Calculations on Ba2LaCoO6 (Fm-3m) (+2% biaxial strain in the (001) plane, other dimensions held) with DFT (r2SCAN) yield a net magnetic moment μ of 0.20 Bohr magnetons per atom.

With DFT (PBEsol), we obtain for Sc3SbIn2F14 (Imm2) (P = 20 GPa) a calculated electronic band gap of 3.10 eV.